First-principles data

| compound | symmetry | case | method | remark | result |
|---|---|---|---|---|---|
| InGa4As2Sb3 | I-4m2 | +1.6% biaxial strain in the (001) plane | DFT (PBEsol) | doubtful | E_strained − E_unstrained 3.349 meV per atom |
| rhombohedral RuNiGe₄ | R3̄m | +2% biaxial strain in the (10-10) plane | PET-OMAD-S (machine-learned potential) | - | E_strained − E_unstrained 3.917 meV per atom; mean in-plane stress σ_∥ (positive = tensile) 1.979 GPa |
| orthorhombic Mg₃CdN₂I₂ | Cmm2 | +2.4% uniaxial strain along [010] | DFT (PBEsol) | - | E_strained − E_unstrained 3.942 meV per atom; uniaxial normal stress (compression negative) 2.388 GPa |
| SnZnSi2O6 | C2/c | +0.75% biaxial strain in the (100) plane | DFT (PBEsol) | - | E_strained − E_unstrained 0.448 meV per atom; mean in-plane stress σ_∥ (positive = tensile) 0.841 GPa |
| tetragonal TiV₄Si₃ | I4/mcm | -3% biaxial strain in the (001) plane | DFT (PBE) | - | E_strained − E_unstrained 31.88 meV per atom; mean in-plane stress σ_∥ (positive = tensile) -12.62 GPa |
| α-quartz silica | P3₂21 | +2% biaxial strain in the (0001) plane, other dimensions held | Vashishta (force field) | - | E_strained − E_unstrained 2.652 meV per atom; mean in-plane stress σ_∥ (positive = tensile) 1.628 GPa |
| monoclinic YNbO₄ (yttrium niobate) | P2/c | +1.5% biaxial strain in the (010) plane | PET-OMat-S+D3(BJ) (machine-learned potential) | - | E_strained − E_unstrained 5.230 meV per atom; mean in-plane stress σ_∥ (positive = tensile) 4.380 GPa |
| HfSiTe | - | sheet, +0.5% biaxial strain in its plane | SevenNet-0 (machine-learned potential) | - | E_strained − E_unstrained 0.450 meV per atom; avg. in-plane σ_2D (tension > 0) 0.631 N/m |
| cubic cadmium sulfide | F4̄3m | -1% uniaxial strain along [111] | DFT (PBE) | - | E_strained − E_unstrained 0.603 meV per atom; uniaxial normal stress (compression negative) -0.669 GPa |
| ZnMn2Te4 | Fd-3m | -0.8% biaxial strain in the (110) plane | SevenNet-l3i5 (machine-learned potential) | - | E_strained − E_unstrained 0.939 meV per atom; mean in-plane stress σ_∥ (positive = tensile) -0.683 GPa |
| PbSb2O6-type CaSb2O6 | P-31m | +2.25% uniaxial strain along [1-100] | SevenNet-0 (machine-learned potential) | - | E_strained − E_unstrained 3.435 meV per atom; uniaxial normal stress (compression negative) 3.566 GPa |
| orthorhombic W₂MoSi₆ | C222 | +0.5% biaxial strain in the (010) plane | PET-MAD-S 1.6 (machine-learned potential) | - | E_strained − E_unstrained 0.892 meV per atom; mean in-plane stress σ_∥ (positive = tensile) 2.205 GPa |